| compound | space group | functional | formation energy per atom [eV atom⁻¹] |
|---|---|---|---|
| tetragonal Ga2Ta2W | #127 | r²SCAN | -0.22 |
| monoclinic B12C2Mg | #6 | r²SCAN | -0.17 |
| rhombohedral BiTe2Tl | #166 | r²SCAN | -0.36 |
| orthorhombic Nb36RhSi23 | #25 | r²SCAN | -0.69 |
| orthorhombic GaLa2Pd2 | #71 | r²SCAN | -0.85 |
| trigonal PbTe2 | #164 | r2SCAN+rVV10 | -0.11 |
| CaAu2P4 | Fddd | r²SCAN | -0.44 |
| Zr2TaTe6 | C2/m | rev-vdW-DF2 | -0.69 |
| orthorhombic HgSe4Zn3 | #31 | r²SCAN | -0.69 |
| ZnTeO4 | P2/c | r²SCAN | -1.27 |
| trigonal Ba9Ca17O27Zn | #156 | r2SCAN0 | -2.89 |
| InTe3 | Cmcm | r2SCAN+rVV10 | -0.19 |
| tetragonal La4Mg | #139 | r²SCAN | -0.07 |
| Na2NiVF7 | Imma | HSE | -2.98 |
| α-AgVO3 | C2/c | r²SCAN | -1.85 |
| monoclinic C6Ta5Ti | #12 | r²SCAN | -0.77 |